Formula; Symmetry; Case; Functional; Remark; Result
β-N4Si3; -; point defect P_N, N sublattice position coordinated by 3 Si atoms, mean separation 1.73 Å, total spin magnetization 0 μB (charge state +2), 1 μB (charge state +1); DD-r2SCAN; "one charge is never the lowest (negative U); such values missed their lab check"; emission width at 0 K (electron capture at charge +2) 0.64 eV
beta-Ga2O3; C2/m; point defect V_Ga, 4-coordinate Ga site, mean Ga–O bond length 1.84 Å, spin-only moments 1 μB (charge -2) and 0 μB (charge -3), charge -3 in a higher-lying local minimum; DD-r2SCAN; "one charge is never the lowest (negative U); an unsure charge correction; such values missed their lab check"; emission width at 0 K (electron capture at charge -2) 0.59 eV
monoclinic HfO2; P2_1/c; point defect B_i, net magnetization 1 μB (q = +2), 0 μB (q = +1), metastable geometry for q = +1; DD-r2SCAN; "one charge is never the lowest (negative U); the host also self-traps holes; such values missed their lab check"; emission width at 0 K (hole capture at charge +1) 0.61 eV
Si; -; nearest-neighbor H_i–O_i pair, total spin moment of 0 μB in the +1 charge state and 1 μB in the 0 charge state; HSE06; "one charge is never the lowest (negative U); such values missed their lab check"; "emission width at 0 K (electron capture at charge +1) 0.08 eV; emission width at 0 K (hole capture at charge 0) 0.13 eV"